* InRh5Nb4 (P4/mmm): r²SCAN average net Bader charge per Nb atom 1.08 e, average net Bader charge per Rh atom -0.97 e, average net Bader charge per In atom 0.54 e
* AuNb2Hf (P4mm): r²SCAN mean Bader atomic volume of hafnium 15.5 Å³, mean Bader atomic volume of niobium 17.8 Å³, mean Bader atomic volume of gold 23.6 Å³